Compound, Space group, Method, Remark, Enthalpy of mixing ΔH_mix from the Fm-3m end members Ag7Al and Ag7Sn [meV per atom]
orthorhombic Ag21Al2Sn, "Immm, orthorhombic", GFN1-xTB (tight binding), doubtful: it includes the strain energy of another functional's geometry, -20.71